DFT results

When La$_{2}$TiZnAs$_{2}$O$_{2}$ (space group P-4m2, no. 115) (-0.75% uniaxial strain along [100]) is calculated with r2SCAN, the volume is 19 Å³/atom.

When BaCaScNbO$_{6}$ (space group R3, no. 146) is calculated with PBEsol, the volume is 13 Å³/atom.

When Sn$_{2}$Si$_{2}$CGe$_{3}$ (space group Cmm2, no. 35) is calculated with PBEsol, the volume is 21 Å³/atom.

We ran rVV10 on V$_{5}$CuFe$_{4}$ (space group P4/mmm, no. 123) and found that its volume is 12 Å³/atom.